Crystal; Case; Theory; Remark; n-type Schottky barrier shift at the top interface with respect to the stoichiometric case [eV]
shorted metal-ferroelectric-metal structure of Pca2_1 ZrO2(111) with Ru(0001) as top and bottom electrodes; 6 cation planes thick, hcp Ru strained to fit the film, abrupt single-domain model, polarization counted from cubic fluorite, with 1/2 F added for each outermost cation at its top interface, polarized away from the top interface; PBEsol on r2SCAN+rVV10 geometries; not checked against measurements; 0.07
a shorted capacitor of wurtzite Al0.67Sc0.33N (0001) between Mo(110) electrodes; 8 cation planes thick, ordered alloy with zigzag chains of the rarer cation, bcc Mo strained to fit the film, single domain, with Y in place of all the outermost cations at its top interface, polarized toward the top interface; TASK on r2SCAN+rVV10 geometries; "not checked against measurements; an interface reacted"; 0.43